Simulation summary

Crystal; System; Functional; Remark; Result
clean Cu(111) surface; "tricarbonyl(trimethylenemethane)ruthenium adsorbed on a full inhibitor layer of benzenethiol (bound by PhSH → C6H5S* + ½ H2; 5.4 per nm²), 1.48 nm² cell, gas at 10 Pa"; transition-state theory on r2SCAN+rVV10; "not checked against measurements; with estimated vibrations"; log10 of the equilibrium fractional coverage by the intact molecule, ignoring reactions (250 °C) -10.7
amorphous SiO2 surface with an OH density of 4.1 nm⁻²; "MoOF4 adsorbed on a full inhibitor layer of bis(dimethylamino)dimethylsilane (bound by SiMe2(NMe2)2 + H* → SiC4H12N* + C2H7N; 2.1 per nm²), 1.45 nm² cell, gas at 10 Pa"; transition-state theory on rev-vdW-DF2//r2SCAN+rVV10; "not checked against measurements; one patch of a glass that a learned potential made; the slab has a lower form; with estimated vibrations"; log10 of the equilibrium fractional coverage by the intact molecule, ignoring reactions (400 °C) -7.2
bare Ru(0001); "tetrakis(ethylmethylamido)hafnium adsorbed on a full inhibitor layer of trimethoxy(propyl)silane (bound by Si(nPr)(OMe)3 → SiC6H15O3* + ½ H2; 1.9 per nm²), 1.57 nm² cell, gas at 10 Pa"; transition-state theory on rev-vdW-DF2//r2SCAN+rVV10; "not checked against measurements; with estimated vibrations"; log10 of the equilibrium fractional coverage by the intact molecule, ignoring reactions (250 °C) -10.2
clean Mo(110) surface; "bis(ethylbenzene)molybdenum adsorbed on a full inhibitor layer of 3-hexyne (bound by hexyne → C6H9* + ½ H2; 3.3 per nm²), less one molecule per cell,, 1.54 nm² cell, gas at 10 Pa"; transition-state theory on rev-vdW-DF2//r2SCAN+rVV10; "not checked against measurements; a structure isn't fully relaxed; with estimated vibrations"; log10 of the equilibrium fractional coverage by the intact molecule, ignoring reactions (250 °C) -8.2
amorphous HfO2 surface with an OH density of 6.7 nm⁻²; "tetrakis(tert-butoxo)hafnium adsorbed on a full inhibitor layer of acetylacetone (enol) (bound by Hacac + OH* → C5H7O2* + H2O; 3.3 per nm²), 1.19 nm² cell, gas at 10 Pa"; transition-state theory on rev-vdW-DF2//r2SCAN+rVV10; "not checked against measurements; crowded by its periodic images; one patch of a glass that a learned potential made; with estimated vibrations"; log10 of the equilibrium fractional coverage by the intact molecule, ignoring reactions (250 °C) -9.3
a-Si3N4 surface bearing 4.3 NH2 groups and 4.3 NH groups per nm²; "(ethylcyclopentadienyl)(pyrrolyl)ruthenium adsorbed on a full inhibitor layer of acetylacetone (enol) (bound by Hacac + NH2* → C5H7O2* + NH3; 3.4 per nm²), 1.16 nm² cell, gas at 10 Pa"; transition-state theory on rev-vdW-DF2//r2SCAN+rVV10; "not checked against measurements; one patch of a glass that a learned potential made; the slab has a lower form; with estimated vibrations"; log10 of the equilibrium fractional coverage by the intact molecule, ignoring reactions (250 °C) -8.7
clean TiN(100); "bis(ethylcyclopentadienyl)ruthenium adsorbed on a full inhibitor layer of acetic acid (bound by AcOH → C2H3O2* + ½ H2; 5.6 per nm²), 1.78 nm² cell, gas at 10 Pa"; transition-state theory on optB88-vdW//r2SCAN+rVV10; "not checked against measurements; with estimated vibrations"; log10 of the equilibrium fractional coverage by the intact molecule, ignoring reactions (250 °C) -7.9
amorphous Al2O3 surface with an OH density of 7.2 nm⁻²; "MoCl5 adsorbed on a full inhibitor layer of dichlorodimethylsilane (bound by SiMe2Cl2 + H* → SiC2H6Cl* + HCl; 3.6 per nm²), less one molecule per cell,, 1.11 nm² cell, gas at 10 Pa"; transition-state theory on HSE06-D3(BJ)//r2SCAN+rVV10; "not checked against measurements; one patch of a glass that a learned potential made; the slab has a lower form; with estimated vibrations"; log10 of the equilibrium fractional coverage by the intact molecule, ignoring reactions (400 °C) -7.1
clean W(110) surface; "tetrakis(ethylmethylamido)hafnium adsorbed on a full inhibitor layer of (dimethylamino)trimethylsilane (bound by SiMe3(NMe2) → SiC5H14N* + ½ H2; 2.0 per nm²), 1.48 nm² cell, gas at 10 Pa"; transition-state theory on optB88-vdW//r2SCAN+rVV10; "not checked against measurements; its electronic state is in doubt; with estimated vibrations"; log10 of the equilibrium fractional coverage by the intact molecule, ignoring reactions (250 °C) -7.4